Simulation summary

We ran rev-vdW-DF2 on the dissociation step Al(N(CH3)2)3F(ad) → Al(N(CH3)2)3(ad) + F(ad) on the Al-terminated γ-TiAl(110) slab (remark: this method puts whole depositions too far uphill) and found that its surface reaction energy ΔE, each adsorbate in its own cell is 0.22 eV.